Computed values

Nb$_2$S$_5$ [P2$_1$/m, no. 11] / r2SCAN meta-GGA / density 4.03 g/cm^3 / ΔE vs. competing phases 13 meV per atom / cohesion energy 5.00 eV/atom / DOS at the Fermi level 0.23 per eV per atom
CoGaAl$_2$ [Cm, no. 8] / r2SCAN meta-GGA / heat of formation -0.31 eV/atom
CuZr$_2$N$_3$ [P6$_3$/mmc, no. 194] / r2SCAN meta-GGA / bulk modulus K 201 GPa
Sc$_2$V$_9$O$_{12}$ [P-3m1, no. 164] / r2SCAN+U / heat of formation -2.47 eV/atom
YCu5S4 [P-1] / r2SCAN+rVV10 / cell volume per atom 16.5 A^3/atom
ScTi4Mn2 [R-3m], double counting: fixed, bands: r2scan, kelvin: 600 / r2SCAN+DMFT at 600 K with a fixed double counting, paramagnetic / DMFT gap in the paramagnetic phase 0.0 eV / maximum persistent local magnetic moment along one axis in the paramagnetic state (DMFT) 1.33 μ_B / largest DMFT instantaneous local moment m$_{inst}$ along the spin quantisation axis 2.34 μ_B
MgSbTe [Cm, no. 8] / r2SCAN+rVV10 / calculated bandgap 0.46 eV
Li$_8$Mn$_3$Ti$_4$O$_{15}$ [Cmc2$_1$, no. 36] / r2SCAN+U / cell volume per atom 9.6 A^3/atom
SrMn$_3$S$_4$ [P2/c, no. 13] / r2SCAN meta-GGA / calculated bandgap 1.56 eV
Sr$_2$CoSe$_4$ [P2$_1$/c, no. 14] / r2SCAN meta-GGA (remark: the magnetic order is undecided) / largest local moment 0.23 μ_B / saturation magnetisation μ_0M_s 0.01 T / Fermi-level spin polarization magnitude 23 % / magnetic energy difference ΔE = E$_{other}$ − E$_{FM}$ (lowest-energy other order) 0.0 meV per magnetic atom
Al$_2$S$_3$ (aluminium sulphide) [I-42d, no. 122], (1 1 0)-oriented surface / r2SCAN meta-GGA / E$_{vac}$ − E$_{VBM}$ 6.90 eV
Y$_2$Rh$_3$AuCd$_2$ [P-4m2, no. 115], (0 0 1)-oriented surface / r2SCAN+rVV10 / WF 4.24 eV
Mg2(CH2O2N)(BO3) [Ama2] / r2SCAN+rVV10 (remark: without LO-TO splitting) / highest-frequency Γ mode without LO–TO splitting 3677 cm-1
Sr$_3$NiZn$_2$Sb$_4$ [P2$_1$/m, no. 11] / r2SCAN meta-GGA / heat of formation -0.73 eV/atom
RaAg$_2$Au$_4$ [Pnma, no. 62] / r2SCAN meta-GGA / heat of formation -0.31 eV/atom
CsCuF2 [Pa-3] / r2SCAN+U / calculated bandgap 3.55 eV